We ran RPBE//rev-vdW-DF2 on CH3CH2I* → CH2CH2I* + H* on Ir(111) precovered with 2.9 CH2CHCH2/nm² (1.03 nm² surface supercell) (remark: the layer rearranges into a higher form than its reference, and a lower one may exist; further bonds break past the saddle; the top lies below the separated reactants or products) and found that its reverse activation energy relative to the separately adsorbed products is -0.13 eV and its coverage-induced shift of the transition-state energy from its clean-surface value, both relative to the gas phase is 1.20 eV. We ran RPBE//rev-vdW-DF2 on the reaction AlH(CH3)2* → Al(CH3)2* + H* on Al/Sc-terminated Al3Sc(111) precovered with 10.3 Sc per nm² (1.16 nm² cell) (remark: the program warned about an electronic state) and found that its reverse activation energy relative to the separately adsorbed products is 0.86 eV. When the surface reaction NiCl2(ads) → NiCl(ads) + Cl(ads) on Ni/Si-terminated NiSi(111) initially covered with 5.2 I adatoms per nm² (1.16 nm² surface supercell) is calculated with r²SCAN+rVV10//rev-vdW-DF2 (remark: the same calculation in rev-vdW-DF2 missed its lab check on clean surfaces' barriers; the layer rearranges into a higher form than its reference, and a lower one may exist; the barrier may be too high, as the path starts above the reactants' lowest state; the saddle has no imaginary mode on a rigid slab; the saddle is mainly another motion than the bond's breaking), the reverse activation energy relative to the separately adsorbed products is 1.10 eV. We ran r²SCAN+rVV10//rev-vdW-DF2 on the reaction Si2H6* → 2 SiH3* on Rh(211) precovered with 1.7 hfac per nm² (1.78 nm² cell, hfac: hexafluoroacetylacetonate) (remark: the same calculation in rev-vdW-DF2 missed its lab check on clean surfaces' barriers; an adsorbed state may be short-lived; the layer has a lower arrangement that the search missed; the layer rearranges into a higher form than its reference, and a lower one may exist; the search may have missed a lower arrangement of the layer; the path may rise further; only an estimate, as no saddle converged; the slab's lower magnetic state isn't used) and found that its reverse activation energy relative to the separately adsorbed products is 5.35 eV. When the reaction SiH2Cl2* → SiH2Cl* + Cl* on Ru/Si-terminated CsCl-type RuSi(110) precovered with 14.4 Si per nm² (0.97 nm² cell) is calculated with r²SCAN+rVV10//rev-vdW-DF2 (remark: the same calculation in rev-vdW-DF2 missed its lab check on clean surfaces' barriers; the surface itself rearranges), the reverse activation energy relative to the separately adsorbed products is 1.38 eV. We ran RPBE//rev-vdW-DF2 on the reaction SiCl4* → SiCl3* + Cl* on Si-terminated PtSi(011) (axes b < a < c) precovered with 5.1 Cl per nm² (1.58 nm² surface supercell) (remark: the surface itself rearranges; the layer rearranges into a higher form than its reference, and a lower one may exist; the barrier may be too high, as the path starts above the reactants' lowest state) and found that its reverse activation energy relative to the separately adsorbed products is 0.64 eV. We ran rev-vdW-DF2 on hydrogen transfer to the surface (SiH3CH3* → SiH2CH3* + H*) on Si-terminated C54-TiSi2(111) with an initial I adatom density of 5.9 nm⁻² (1.36 nm² surface supercell) (remark: this method missed its lab check on clean surfaces' barriers; the surface itself rearranges; the layer has a lower arrangement that the search missed; the layer rearranges into a higher form than its reference, and a lower one may exist) and found that its reverse activation energy relative to the separately adsorbed products is 0.99 eV. When SiH3CH3* → SiH2CH3* + H* on I-precovered, Si-terminated tetragonal MoSi2(112) (5.6 I/nm²) (1.24 nm² surface supercell) is calculated with RPBE//rev-vdW-DF2 (remark: the layer rearranges into a higher form than its reference, and a lower one may exist; the surface itself rearranges; the barrier may be far too high, as the path may not begin at the reactant's lowest pose; the search may have missed a lower arrangement of the layer), the reverse activation energy relative to the separately adsorbed products is 0.92 eV.